DFT results

compound	symmetry	case	functional	result
cupric selenide	#63	P_Se (4-fold site), 1 in 18	GGA-PBEsol	cell length a 3.846 Å; b 7.004 Å; unit-cell edge length c 16.84 Å; average nearest-neighbor distance at the 4-coordinate dopant site 2.256 Å; volume change per atom -0.694 %
barium tetrathiophosphate	#164	-	r²SCAN	cell length a 6.674 Å; unit-cell edge length c 8.713 Å; density ρ 3.609 g/cc; nearest-neighbor distance averaged over all atoms 2.290 Å; average bond length from P to its 4 closest atoms 2.032 Å
HfZr2TiO8	Imm2	-	r²SCAN	cell length a 6.772 Å; b 6.774 Å; unit-cell edge length c 6.353 Å; density ρ 6.117 g/cc; nearest-neighbor distance averaged over all atoms 2.018 Å; smallest interatomic separation 1.965 Å
La4BiTe7	P-4m2	-	r²SCAN	cell length a 4.549 Å; unit-cell edge length c 18.86 Å
eta-Ti3N2	R-3m	-	r²SCAN	cell length a 2.997 Å; unit-cell edge length c 21.50 Å; density ρ 5.113 g/cc; nearest-neighbor distance averaged over all atoms 2.089 Å; smallest interatomic separation 2.079 Å
CoPt4Zn3	#69	-	r²SCAN	cell length a 5.639 Å; b 5.642 Å; unit-cell edge length c 14.12 Å; density ρ 15.31 g/cc; nearest-neighbor distance averaged over all atoms 2.656 Å; average bond length from Co to its 12 closest atoms 2.708 Å
V2PdAuS4	P-3m1	Sn substituting for V, 1 in 8	GGA-PBEsol	cell length a 3.197 Å; unit-cell edge length c 14.97 Å; average nearest-neighbor distance at the 6-coordinate dopant site 2.497 Å; volume change per atom 5.702 %
ScTi2Al4	I4/mmm	-	r²SCAN	cell length a 6.730 Å; unit-cell edge length c 5.390 Å